tetragonal BiO₂TeY (I4mm) / HSE06@PBE / calculated energy band gap: 1.61 eV
monoclinic ordered Zr₀.₅Ti₀.₅Si₂ (P2/c) / PET-MAD-S 1.6 (machine-learned potential) / ΔEf: -0.50 eV atom⁻¹
hR6-CaSi₂, neutral Si interstitial (Siᵢ), 24-atom cell / r²SCAN / electronic DOS in a window of about ±0.4 eV centered on the Fermi energy: 0.216 states/eV per atom
Janus SSeSn (P3m1), two-dimensional (2D) nanosheet, 1 layer / PBE+D3 / directionally averaged hole effective mass (harmonic mean): 0.348 m_0